Computed values

With PBEsol+SOC, we obtain for Ni3Cu in No. 166 a computed VBM–CBM gap of 0.00 eV. With WC, we obtain for a (0001) film of Co (about 10 Å thick) a density of states within about 0.2 eV of the Fermi energy of 0.946 states/eV per atom, a degree of spin polarisation around EF of -65.54 % and a largest atomic spin magnetic moment of 1.710 μ_B. With HSE06, we obtain for Si5CGe4 in No. 82 a computed largest Eg near the Fermi energy of 1.163 eV and a computed occupied-unoccupied gap of 1.163 eV. With PBEsol+SOC, we obtain for the (0001) surface of GdCd3 in P63/mmc (4.9 Å film) a magnetic moment per atom of 1.93 μB/atom. With r2SCAN, we obtain for a neutral Zn-on-Cd antisite (next to 3 S and 1 Se) in Cd5ZnS4Se2 in No. 25 (24-atom cell, chemical potentials of the pure elements) a formation energy of -0.17 eV. With HSEsol, we obtain for Sb substituting for Te (next to 2 Ba and 2 La) in BaLa2Te4 in Cmcm (1 in 16) a computed largest Eg near the Fermi energy of 0.748 eV, a computed occupied-unoccupied gap of 0.748 eV, a total spin moment ms of the cell of 1 μ_B and a largest atomic spin magnetic moment of 0.488 μ_B. Calculations on substitutional Mn on the Re site in ReAgF6 in No. 148 (substituted fraction x = 1/4) with r2SCAN yield a substitution energy of -1.42 eV. Calculations on substitutional In on the Zn site in Y5Zn2Bi in No. 140 (substituted fraction x = 1/8) with WC (remark: doubtful: it includes the strain energy of another functional's geometry) yield a substitution energy of -0.40 eV. With BEEF-vdW, we obtain for substitutional Si on the As site in Ga6N2P3As in No. 156 (substituted fraction x = 1/4) (remark: doubtful: the moment doesn't fit the electron count, so bands are partly filled on this k-mesh) a total spin moment ms of the cell of 0.556 μ_B and a largest atomic spin magnetic moment of 0.077 μ_B. Calculations on Gd3Ag3Si2Ge in No. 189 with HSE06 yield a computed VBM–CBM gap of 0.00 eV. With PBEsol, we obtain for a (010) surface slab of Pt5In (roughly 8 Å in thickness, corresponding to a {110} face of the cubic parent) a lattice parameter along the a axis of 4.831 Å, a length of lattice vector b of 4.858 Å, a mean nearest-neighbour (NN) spacing of 2.719 Å and a thickness between the outermost atoms of 6.835 Å. With r2SCAN, we obtain for substitutional Zn on the Si site (next to 2 Si and 6 Zr) in zirconium disilicide in No. 15 (substituted fraction x = 1/20) a substitution energy of 0.21 eV.